Mg5OS4 in R-3m
functional: r²SCAN+rVV10
crystallographic density D_x: 2.81 g/cc
cohesion energy: 4.24 eV per atom

Tb3O4F in R-3m
functional: r²SCAN
crystallographic density D_x: 8.59 g/cc

Sr5Zr2Ti2NbN10 in P4
functional: r²SCAN+rVV10
crystallographic density D_x: 5.06 g/cc
energy relative to the most stable decomposition products: 42 meV/atom
cohesion energy: 5.88 eV per atom
DOS(E_F): 0.09 per eV per atom

Na2B14P2O5N14H2 in P-1
functional: r²SCAN+rVV10
crystallographic density D_x: 2.20 g/cc
energy relative to the most stable decomposition products: 35 meV/atom
cohesion energy: 6.23 eV per atom

Cs2Nd2(SeO3)(TeO3)I4 in Pm
functional: HSE06
crystallographic density D_x: 4.37 g/cc
energy relative to the most stable decomposition products: 22 meV/atom

Rb2CdGeTe4 in Fddd
functional: r²SCAN+rVV10
crystallographic density D_x: 4.72 g/cc
energy relative to the most stable decomposition products: 24 meV/atom
cohesion energy: 2.84 eV per atom

Ti2Nb6B in Cmcm
functional: GGA-PBEsol
crystallographic density D_x: 7.77 g/cc
energy relative to the most stable decomposition products: 49 meV/atom
DOS(E_F): 1.43 per eV per atom

TiVOs6B16 in P-6m2
functional: r²SCAN
crystallographic density D_x: 10.98 g/cc
energy relative to the most stable decomposition products: 38 meV/atom
cohesion energy: 6.89 eV per atom
DOS(E_F): 0.22 per eV per atom

MgGe2Te2 in P-3m1
functional: r²SCAN+rVV10
crystallographic density D_x: 5.05 g/cc
energy relative to the most stable decomposition products: 73 meV/atom
cohesion energy: 3.36 eV per atom
DOS(E_F): 0.12 per eV per atom

BaSn2F6·H2O in P-1
functional: r²SCAN+rVV10
crystallographic density D_x: 4.66 g/cc
energy relative to the most stable decomposition products: 20 meV/atom
cohesion energy: 4.38 eV per atom

Ti2Rh5Ga in Pbam
functional: r²SCAN
crystallographic density D_x: 10.11 g/cc
energy relative to the most stable decomposition products: -31 meV/atom
cohesion energy: 5.77 eV per atom
DOS(E_F): 0.56 per eV per atom

Cu2Be13Te14 in R3m
functional: r²SCAN+rVV10
crystallographic density D_x: 5.22 g/cc
energy relative to the most stable decomposition products: 27 meV/atom
cohesion energy: 3.63 eV per atom

Fe5RhO9 in P3c1
functional: r²SCAN
crystallographic density D_x: 5.76 g/cc
energy relative to the most stable decomposition products: 16 meV/atom
cohesion energy: 5.16 eV per atom

KNaTaWO6 in P4bm
functional: r²SCAN
crystallographic density D_x: 7.19 g/cc
energy relative to the most stable decomposition products: 10 meV/atom
cohesion energy: 6.09 eV per atom
DOS(E_F): 0.09 per eV per atom

KAcO2 in P21/c
functional: r²SCAN+rVV10
crystallographic density D_x: 6.40 g/cc
cohesion energy: 5.33 eV per atom

PtSiS in Pbca
functional: r²SCAN+rVV10
crystallographic density D_x: 8.60 g/cc
energy relative to the most stable decomposition products: 31 meV/atom
cohesion energy: 5.48 eV per atom

LuAu3Ga2O6 in P63/mcm
functional: r²SCAN
crystallographic density D_x: 10.57 g/cc
energy relative to the most stable decomposition products: 72 meV/atom
cohesion energy: 4.76 eV per atom

NaCa2Ta2NbN6 in C2/m
functional: r²SCAN
crystallographic density D_x: 7.44 g/cc
energy relative to the most stable decomposition products: 26 meV/atom
DOS(E_F): 0.30 per eV per atom

CoTiTa2O8 in C2/m
functional: r²SCAN+U
crystallographic density D_x: 7.36 g/cc
energy relative to the most stable decomposition products: 37 meV/atom

BeGeN2 in P-4m2
functional: r²SCAN
crystallographic density D_x: 4.95 g/cc
energy relative to the most stable decomposition products: -158 meV/atom
cohesion energy: 5.08 eV per atom

GaAlTe2 in P63mc
functional: r²SCAN+rVV10
crystallographic density D_x: 4.74 g/cc
energy relative to the most stable decomposition products: 1 meV/atom
cohesion energy: 3.38 eV per atom

rhombohedral MoB2
functional: r²SCAN
crystallographic density D_x: 7.14 g/cc
energy relative to the most stable decomposition products: -51 meV/atom
cohesion energy: 6.45 eV per atom
DOS(E_F): 0.30 per eV per atom
expt.: density = 7.12 g/cm³ (rhomb); MoB2 (phase not stated): cohesive energy = 446.1 kcal/mol (derived from formation enthalpy at 298 K)

RbTi3Bi5 in P6/mmm
functional: r²SCAN+rVV10
crystallographic density D_x: 7.96 g/cc
energy relative to the most stable decomposition products: -60 meV/atom
cohesion energy: 3.51 eV per atom
DOS(E_F): 0.50 per eV per atom

TlPb2 in P-3m1
functional: r²SCAN
crystallographic density D_x: 11.06 g/cc
energy relative to the most stable decomposition products: 7 meV/atom
cohesion energy: 2.58 eV per atom
DOS(E_F): 0.49 per eV per atom

ZrPtBe in Pnma
functional: r²SCAN
crystallographic density D_x: 10.82 g/cc
energy relative to the most stable decomposition products: -13 meV/atom
cohesion energy: 5.97 eV per atom
DOS(E_F): 0.52 per eV per atom

orthorhombic LaTiO3 in Pnma
functional: r²SCAN+U
crystallographic density D_x: 6.18 g/cc
energy relative to the most stable decomposition products: -69 meV/atom

delafossite LaCuO2 in R-3m
functional: r²SCAN
crystallographic density D_x: 5.33 g/cc
energy relative to the most stable decomposition products: 19 meV/atom

Ta2Zn3Al14Si in R-3m
functional: r²SCAN
crystallographic density D_x: 5.10 g/cc
energy relative to the most stable decomposition products: 142 meV/atom
cohesion energy: 3.77 eV per atom
DOS(E_F): 0.41 per eV per atom

Y2Cu12MgO16 in Fm-3
functional: r²SCAN+U
crystallographic density D_x: 6.06 g/cc
energy relative to the most stable decomposition products: 96 meV/atom

TlCrSnS4 in Pm
functional: r²SCAN+rVV10
crystallographic density D_x: 4.93 g/cc
energy relative to the most stable decomposition products: -7 meV/atom
cohesion energy: 3.86 eV per atom

ScGe in Cmcm
functional: r²SCAN
crystallographic density D_x: 5.12 g/cc
energy relative to the most stable decomposition products: -41 meV/atom
cohesion energy: 4.85 eV per atom
DOS(E_F): 0.47 per eV per atom

GeTeO5 in P-1
functional: r²SCAN
crystallographic density D_x: 5.34 g/cc
energy relative to the most stable decomposition products: 42 meV/atom
cohesion energy: 4.18 eV per atom